Computed values

Compound & Space group & Theory & Remark & Result \\
\hline
ScSbO$_4$ & I4$_1$/a, No. 88 & r2SCAN+D3(BJ) & - & average volume per atom 11.0 A^3/atom \\
LiNa2SbSeS3 & Cm & r2SCAN & without LO-TO splitting & ω$_{max}$(Γ) 385 1/cm \\